Task: estimate the DFT-PBE result for WTiC (R3m).
Answer: formation energy per atom -0.39 eV per atom